Calculated properties

LuZrPd2 in Pmmn, interstitial H by r2SCAN meta-GGA => H binding energy (one added atom) 0.44 eV, change in cell volume induced by one extra hydrogen atom -0.1 Å³, difference in total cell magnetic moment (with minus without one interstitial H atom) 0.00 μB
Sr2Pd6Sb in C2/m, interstitial H by r2SCAN meta-GGA => H binding energy (one added atom) 0.50 eV, change in cell volume induced by one extra hydrogen atom 4.4 Å³, difference in total cell magnetic moment (with minus without one interstitial H atom) 0.00 μB
HfVMoGa4 in I-4m2, #119, interstitial H atom by r2SCAN meta-GGA => H binding energy (one added atom) -0.57 eV, change in cell volume induced by one extra hydrogen atom 2.5 Å³, difference in total cell magnetic moment (with minus without one interstitial H atom) 0.02 μB
ReAlSi in Cmcm, #63, interstitial H atom by r2SCAN meta-GGA => H binding energy (one added atom) -1.77 eV, change in cell volume induced by one extra hydrogen atom 3.2 Å³, difference in total cell magnetic moment (with minus without one interstitial H atom) 0.00 μB
LiSrPd4 in Cmmm, interstitial H by DFT-LDA => H binding energy (one added atom) 0.60 eV, change in cell volume induced by one extra hydrogen atom 2.8 Å³, difference in total cell magnetic moment (with minus without one interstitial H atom) 0.00 μB
SrPd5 in P6/mmm, #191, interstitial H atom by r2SCAN meta-GGA => H binding energy (one added atom) 0.23 eV, change in cell volume induced by one extra hydrogen atom 4.2 Å³, difference in total cell magnetic moment (with minus without one interstitial H atom) 0.00 μB
HoRuGa3 in Pm-3m, #221, interstitial H atom by r2SCAN meta-GGA (remark: 4f moments left out) => H binding energy (one added atom) -0.19 eV, change in cell volume induced by one extra hydrogen atom 3.1 Å³, difference in total cell magnetic moment (with minus without one interstitial H atom) 0.00 μB
HfNiGa2 in I4mm, #107, interstitial H atom by r2SCAN meta-GGA => H binding energy (one added atom) -0.19 eV, change in cell volume induced by one extra hydrogen atom 2.9 Å³, difference in total cell magnetic moment (with minus without one interstitial H atom) 0.00 μB
Ir3Ge5Si2 in I4/mmm, #139, interstitial H atom by r2SCAN meta-GGA => H binding energy (one added atom) -1.20 eV, change in cell volume induced by one extra hydrogen atom 6.7 Å³, difference in total cell magnetic moment (with minus without one interstitial H atom) 0.00 μB
Dy3Y2Pd2Pb in I-42m, interstitial H by r2SCAN meta-GGA (remark: 4f moments left out) => H binding energy (one added atom) 1.24 eV, change in cell volume induced by one extra hydrogen atom -0.3 Å³, difference in total cell magnetic moment (with minus without one interstitial H atom) 0.00 μB
CuAl3Te5 in P1, #1, interstitial H atom by r2SCAN meta-GGA => H binding energy (one added atom) -1.17 eV, change in cell volume induced by one extra hydrogen atom 7.5 Å³, difference in total cell magnetic moment (with minus without one interstitial H atom) 0.77 μB
B33 ZrPd, interstitial H atom by r2SCAN meta-GGA => H binding energy (one added atom) 0.58 eV, change in cell volume induced by one extra hydrogen atom -0.1 Å³, difference in total cell magnetic moment (with minus without one interstitial H atom) 0.00 μB
LuCuGa3 in Cmcm, interstitial H by r2SCAN meta-GGA => H binding energy (one added atom) -0.65 eV, change in cell volume induced by one extra hydrogen atom 3.6 Å³, difference in total cell magnetic moment (with minus without one interstitial H atom) 0.00 μB
ZrNiGa in P-62m, interstitial H by r2SCAN meta-GGA => H binding energy (one added atom) 0.58 eV, change in cell volume induced by one extra hydrogen atom 2.2 Å³, difference in total cell magnetic moment (with minus without one interstitial H atom) 0.00 μB
LaPt4B4 in P4_2/n, #86, interstitial H atom by r2SCAN meta-GGA => H binding energy (one added atom) -0.93 eV, change in cell volume induced by one extra hydrogen atom 2.9 Å³, difference in total cell magnetic moment (with minus without one interstitial H atom) 0.00 μB
DyGa3Te4 in P2/m, #10, interstitial H atom by r2SCAN meta-GGA (remark: 4f moments left out) => H binding energy (one added atom) -0.97 eV, change in cell volume induced by one extra hydrogen atom -8.0 Å³, difference in total cell magnetic moment (with minus without one interstitial H atom) 0.00 μB
GdScPd in P-62m, #189, interstitial H atom by r2SCAN meta-GGA => H binding energy (one added atom) 0.69 eV, change in cell volume induced by one extra hydrogen atom 0.3 Å³, difference in total cell magnetic moment (with minus without one interstitial H atom) -0.63 μB
DyMgPd in P-62m, #189, interstitial H atom by r2SCAN meta-GGA (remark: 4f moments left out) => H binding energy (one added atom) 0.45 eV, change in cell volume induced by one extra hydrogen atom 3.2 Å³, difference in total cell magnetic moment (with minus without one interstitial H atom) 0.00 μB
CaPd6Cd in Pmma, #51, interstitial H atom by r2SCAN meta-GGA => H binding energy (one added atom) 0.55 eV, change in cell volume induced by one extra hydrogen atom 2.2 Å³, difference in total cell magnetic moment (with minus without one interstitial H atom) 0.00 μB
molybdenum borosilicide T2 phase, interstitial H atom by r2SCAN meta-GGA => H binding energy (one added atom) -0.07 eV, change in cell volume induced by one extra hydrogen atom 2.0 Å³, difference in total cell magnetic moment (with minus without one interstitial H atom) 0.00 μB
TiWAlB6 in R3m, #160, interstitial H atom by r2SCAN meta-GGA => H binding energy (one added atom) -2.28 eV, change in cell volume induced by one extra hydrogen atom 4.5 Å³, difference in total cell magnetic moment (with minus without one interstitial H atom) 0.00 μB
SrSmAl4 in F-43m, #216, interstitial H atom by r2SCAN meta-GGA (remark: 4f moments left out) => H binding energy (one added atom) -0.03 eV, change in cell volume induced by one extra hydrogen atom 3.3 Å³, difference in total cell magnetic moment (with minus without one interstitial H atom) 0.00 μB
Ba3Pd8 in P-4m2, #115, interstitial H atom by r2SCAN meta-GGA => H binding energy (one added atom) 0.59 eV, change in cell volume induced by one extra hydrogen atom 7.8 Å³, difference in total cell magnetic moment (with minus without one interstitial H atom) 0.00 μB
LaTbAl4 in F-43m, interstitial H by r2SCAN meta-GGA (remark: 4f moments left out) => H binding energy (one added atom) -0.12 eV, change in cell volume induced by one extra hydrogen atom 3.2 Å³, difference in total cell magnetic moment (with minus without one interstitial H atom) 0.00 μB